Task: estimate the DD-r2SCANH result for NaCaLaF6 [P3, trigonal].
Answer: calculated largest Eg near the Fermi energy 12.79 eV and calculated E_LUMO − E_HOMO 12.79 eV